Computed values

Within DFT (r2SCAN), orthorhombic Hf$_{24}$MnSi$_{15}$ (011) in Imm2, No. 44 is found to have a surface energy of 2.19 J/m2.
The (210) surface of Sc6Pd7Al16 in Fm-3m was studied in DFT (r2SCAN), where its surface energy equals 1.55 J/m2.